Calculated properties

Q: What does r2SCAN meta-GGA give for W_Si at the (211) twin boundary in C11b WSi2 (occupying an Si lattice site 1.2 Å away from the interface plane, one antisite in 0.85 nm²) (remark: not checked against measurements)?
A: The segregation energy from a substitutional site in bulk WSi2 (negative if bound) is -1.81 eV.